Calculated properties

Calculations on Bi on In's site in ZnInGaO4 (R3m) with DFT (r2SCAN) yield a shortest Bi–O bond length, q = +2 of 2.13 Å, a displacement of Bi from the lattice site in charge state +2 of 0.00 Å, a shortest Bi–O bond length, q = +1 of 2.24 Å, a displacement of Bi from the lattice site in charge state +1 of 0.03 Å, a shortest Bi–O bond length, q = 0 of 2.34 Å and a displacement of Bi from the lattice site in charge state 0 of 0.01 Å.
Calculations on the ligand transfer F* + HCl → Cl* + HF, which hands Cl to a top Hf atom (originally bonded to 5 F and 1 O) on amorphous HfO2 with 6.7 F per nm² (1.19 nm² cell) with transition-state theory on r²SCAN+rVV10 (remark: this method missed its lab check on barriers; a lower path may exist; one patch of a glass that a learned potential made; the barrier may be largely the molecule's release from another site; the products lie above the transition state; the surface is metastable, as it has a lower form) yield a log10 of the rate per empty site in s⁻¹ for gas-phase reactant at 1 Torr crossing the barrier at 150 °C of 3.0, a log10 of the rate per empty site in s⁻¹ for gas-phase reactant at 1 Torr crossing the barrier at 250 °C of 2.9 and a log10 of the rate per empty site in s⁻¹ for gas-phase reactant at 1 Torr crossing the barrier at 350 °C of 2.8.
Calculations on SrCo2Al9 (P6/mmm) (r2SCAN structure) with r²SCAN + Boltzmann transport with a constant mean free path (remark: this method missed its lab check) yield an apparent carrier density 1/(e·abs(⟨R_H⟩)) at 295 K of 0.581 ×10²² cm⁻³ and a Hall mobility at 295 K normalized to a 1 nm mean free path of 3.19 cm²/(V s).
Calculations on a Si vacancy near the interface of SiO2 on the polar faces of 4H-SiC (6.4 Å into the 4H-SiC from interface 2, the C face, (000-1), of 4H-SiC against SiO2, at a site bonded to 4 C) with HISS (remark: one site in one model; the defect moves or rebonds away from this site; a broken-symmetry spin state; the same calculation in HSE06 missed its lab check) yield a U_eff = E(q+1) + E(q−1) − 2E(q) at q = +1 of 0.97 eV, a U_eff = E(q+1) + E(q−1) − 2E(q) at q = 0 of -0.37 eV and a U_eff = E(q+1) + E(q−1) − 2E(q) at q = -1 of 0.75 eV.
With a collision-limit estimate on CCSD(T)//PBE0-D3(BJ), we obtain for the gas-phase reaction InMe(NH2)2 → InMe(NH2) + NH2 (remark: not checked against measurements) an upper limit of log10 k∞ (k∞ in s⁻¹) at 200 °C of -15.5, an upper limit of log10 k∞ (k∞ in s⁻¹) at 300 °C of -9.6 and an upper limit of log10 k∞ (k∞ in s⁻¹) at 400 °C of -5.4.
With PBEsol + transition-state theory with r²SCAN vibrations, we obtain for Al2Ti (Cmmm) (0.2 at.% excess Ti, with the a axis shorter than b) (remark: the same calculation in r2SCAN missed its lab check on diffusion in compounds; a lower path may exist) a local Arrhenius slope −k_B ∂ln D/∂(1/T) at 300 °C for net-transport, non-tracer D of Ti along c of 2.56 eV, a log10 D_Ti (cm²/s) at 100 °C, ∥ c, net transport, not tracer of -38.8, a log10 D_Ti (cm²/s) at 300 °C, ∥ c, net transport, not tracer of -26.7 and a log10 D_Ti (cm²/s) at 400 °C, ∥ c, net transport, not tracer of -23.4.
With hybrid DFT (HSE06), we obtain for the C-vacancy pair (C_N–Va_O) in sinoite (Si₂N₂O) (charge 0, spin 1/2, about C1 symmetry, nucleus: Si with 2 N at 1.76 to 1.77 Å and 1 C at 1.84 Å, 1.84 Å from the atom with the most spin) an atomic spin population (Voronoi partitioning) of 0.011 electrons, a s contribution to the site's PAW-sphere spin magnetisation of -0.004 electrons, a spin-up minus spin-down p occupation in the atom's PAW sphere of -0.012 electrons and an integrated d spin density inside the atomic PAW sphere of 0.012 electrons.
Calculations on the reaction SiH4(g) + Cl* → H* + SiH3Cl(g) (exchange with a surface group; the two bonds swap partners) at a surface Ge atom next to Si on Si(001)-(2×1)-Cl surface (2.36 nm² cell) with ωB97M-V//r²SCAN+rVV10 (remark: not checked against measurements; other bonds change too) yield an E(separated products) − E(separated reactants) of -0.27 eV and an energy change from separated reactants to products still adsorbed on the surface of -0.33 eV.
With DFT (r2SCAN), we obtain for V_N near the SiO₂/GaN interface on the polar faces of GaN (3.9 Å into the GaN from interface 1, the Ga face, (0001), of GaN against SiO2, at a site bonded to 4 Ga) (remark: one site in one model; one charge is only metastable; not converged with the cell's size; the same calculation in HSE06 missed its lab check) a trap energy E_T − E_V for the +3/+1 transition, with respect to the GaN valence band of -0.02 eV.
With DFT (r2SCAN), we obtain for hexagonal ZnO (P63mc) with La substituting for 6.25% of the Zn atoms (2.6×10²¹ cm⁻³) (periodic array of neutral dopants, at the undoped r2SCAN lattice, no spin-orbit coupling) (remark: the same calculation in HSE06 missed its lab check) a m_opt,∥c (undoped host, RBA, matched electron concentration) of 0.570 m_e and an optical effective mass perpendicular to the c axis (undoped host, rigid bands, same electron concentration) of 0.592 m_e.
Calculations on a freestanding (100) thin film (t = 0.65 nm) of TiSi (Pnma, orthorhombic) (8 atomic layers, both faces Ti-terminated and cut 0.86 Å above the next Si layer, 300 K, current along [010]) with DFT (r2SCAN) (remark: not checked against measurements; very sensitive to the Fermi level) yield a Sharvin conductance per width G_Sh/W at a Fermi-level offset of -0.2 eV of 4.30 G₀/nm, a Sharvin conductance per width G_Sh/W at a Fermi-level offset of -0.1 eV of 1.85 G₀/nm, a Sharvin conductance per width G_Sh/W at a Fermi-level offset of +0.1 eV of 2.88 G₀/nm and a Sharvin conductance per width G_Sh/W at a Fermi-level offset of +0.2 eV of 5.05 G₀/nm.
With HSE06 ΔSCF, we obtain for an O atom (bonded to 1 H at 1.01 Å, 1 Zn at 2.05 Å and 2 In at 2.19 to 2.34 Å; bonded to the added H; 4.0 Å into the amorphous In3GaZn2O8 from the interface) at an O vacancy with added 2 H (charge +4; 5.7 Å into the amorphous In3GaZn2O8 from the interface) in a stack of bilayer of a-Al₂O₃ on top of a-In₃GaZn₂O₈ (remark: atoms' shifts narrowly missed their lab check; one small model of the interface; includes a wider rearrangement of the stack; the passivant doesn't stay bonded at the defect; the defect has rebonded away from its first site) an O 1s BE shift (reference: mean peak position inside the amorphous In₃GaZn₂O₈, defect absent) of 2.36 eV.
With r²SCAN (VASP), we obtain for Al on B's site at the coherent twin boundary on (111) in BP (F-43m) (a rotation twin, charge 0) a QTAIM charge of Al in the site adjacent to the fault plane of 2.2 e, a minimum Al–P separation for the site nearest the fault plane of 2.208 Å, a distance of the Al atom from its nominal position when occupying the site nearest the fault plane of 0.01 Å, a Bader charge of Al far from the fault of 2.2 e, a smallest aluminum–phosphorus separation well away from the fault of 2.206 Å and an Al off-site displacement (far from the fault plane) of 0.00 Å.
Calculations on the reaction PtCl2(CO)2* → PtCl2(CO)* + CO* on Si-terminated PtSi(011) (axes b < a < c) with optB88-vdW//rev-vdW-DF2 (remark: the same calculation in rev-vdW-DF2 missed its lab check; it probably has a faster way to split; only an estimate, as no saddle converged) yield a saddle-point energy with respect to the gaseous reactant of -1.72 eV.
Calculations on HfO₂ in the tetragonal P42/nmc structure with La replacing 6.25% of the cations, charge-balanced by vacancies on 1.56% of the O sites (clamped to the polar phase's (111) plane at -2% biaxial strain, in its own lowest orientation, one quasi-random Hf30La2O63 cell) with r²SCAN+rVV10 (remark: the tetragonal cell is distorted, and is tetragonal only on average) yield a volume per cation of 33.31 Å3 and a mean of the two in-plane normal stresses (positive in tension) of -3.7 GPa.
With ωB97M-V with measured sublimation enthalpies and rev-vdW-DF2's formation energy of the solid, we obtain for the reaction Ta((CH3)3CN)(N(CH3)2)3(g) + 2/3 Si3H8(g) → TaSi2(s) + CH3C(CH2)CH3(g) + 2 CH3NCH2(g) + 2 HCN(g) + 37/6 H2(g) (remark: this method missed its lab check) a 298 K reaction enthalpy of 4.86 eV.